DFT results

Crystal & Symmetry & Theory & Result \\
\hline
CaYIn & P3m1 & r²SCAN & cell volume per atom 29.5 Å^3/atom \\
monoclinic Rb₃NpGe₂O₈ & #12 & r2SCAN+U & m(Np) 1.82 μB \\
La12Co5Au & C2/m & r²SCAN & E_form -0.06 eV per atom \\
monoclinic NiC₄O₄·4H₂O & #15 & r2SCAN+U+rVV10 & average Bader volume of Ni 8.8 Å3; average Bader volume of H 1.8 Å3; average Bader volume of C 7.2 Å3; average Bader volume of O 16.4 Å3 \\
tetragonal Zr-Zn compound ZrZn₁₂ & #139 & r²SCAN & ε′(633 nm) 8.6; imaginary part of the relative permittivity at 633 nm 26 \\
rhombohedral manganese scandium tin oxide MnSc₂SnO₆ & #146 & r2SCAN+U & tin 5p occupation number per atom 0.9; tin 5p band centre (filled states only, valence band top at zero) -4.86 eV; oxygen 2p occupation number per atom 5.1; oxygen 2p band centre (filled states only, valence band top at zero) -3.23 eV \\
trigonal Ce₂H₂IBr₃ & #156 & r2SCAN+rVV10 & size of the spin moment per cerium atom with spin-orbit interaction included 0.93 μB \\
rhombohedral La₈As₄Se₃S & #166 & r2SCAN+rVV10 & G-modulus 42.5 GPa; Young modulus 107 GPa; Poisson's ratio ν 0.26; ρ_calc 6.13 g/cc; inverse volume compressibility 74.6 GPa; universal elastic anisotropy index 1.4 \\
tetragonal Ta-Nb-Al compound Ta₂NbAl & #123 & r²SCAN & unscreened plasma energy of the conduction electrons 4.16 eV; smallest eigenvalue of the unscreened plasma frequency tensor 3.91 eV; first (lowest) plasmon energy 18.85 eV; solar energy absorption of an opaque layer 40 %; visible light transmission (VLT) through a 10 nm film 14 %; spectral extent of optical hyperbolicity 0.00 eV \\
orthorhombic Nd-Pd-Ga compound NdPdGa & #62 & r²SCAN & average Bader volume of Nd 20.2 Å3; average Bader volume of Pd 23.6 Å3; average Bader volume of Ga 18.8 Å3 \\
rhombohedral sodium cerium indium iodide NaCeIn₂I₆ & #146 & r2SCAN+U & VBM offset between the two spin channels 0.00 eV; energy separation between the spin-up and spin-down conduction band minima 0.89 eV \\
Tl3ThCl7 & Cm & r2SCAN+rVV10 & minimum thorium–chlorine bond distance d_min 2.71 Å; minimum thallium–chlorine bond distance d_min 3.07 Å \\
tetragonal Ti-Ni-Pt compound Ti₂Ni₂Pt & #127 & r²SCAN & reflectance (λ = 450 nm) 56 %; reflectance (λ = 550 nm) 52 %; reflectance (λ = 633 nm) 48 %; reflectance (λ = 650 nm) 49 % \\
Y8Ge5Se & I-4 & r²SCAN & average Bader volume of Y 17.2 Å3; average Bader volume of Ge 34.7 Å3; average Bader volume of Se 31.9 Å3 \\
tetragonal Ba-Ga-Sn compound Ba₂Ga₇Sn & #115 & r²SCAN & G-modulus 31.6 GPa; Young modulus 78.7 GPa; Poisson's ratio ν 0.25; ρ_calc 6.21 g/cc; inverse volume compressibility 51.5 GPa; universal elastic anisotropy index 1.1 \\
SrSeO3 & Pnma & HSE06 & calculated band-gap energy 5.32 eV \\